Calculated properties

AgGa24B7N32 (P1) / r²SCANh (remark: the magnetic order is undecided) / net magnetization 0.0 Bohr magnetons per atom
Ca2CrWO6 (P21/c) / r²SCAN+U / net magnetization 0.0 Bohr magnetons per atom
Cr2GeO6 (P42/mnm) / DFT-r2SCAN / net magnetization 0.4 Bohr magnetons per atom
La2Ni2In (P4/mbm) / r²SCAN+rVV10 / net magnetization 0.0 Bohr magnetons per atom
Ca3AlTi2Si3O14F (P-1) / DFT-r2SCAN / net magnetization 0.0 Bohr magnetons per atom
AuGeTe (Pca21) / r²SCAN+rVV10 / net magnetization 0.0 Bohr magnetons per atom
ScHf2N3 (P-3m1) / r²SCAN+rVV10 / net magnetization 0.0 Bohr magnetons per atom
Ga2VO4 (Imma) / r²SCAN+U+rVV10 / net magnetization 0.0 Bohr magnetons per atom